DFT results

At the BEEF-vdW level, IrCo4Ni2 (R3m) (-1% isotropic strain within the (0001) plane) shows a net magnetic moment μ of 1.18 μB/atom.
At the HSE12 level, CoIn (C2/m) shows a computed energy gap of 0.00 eV.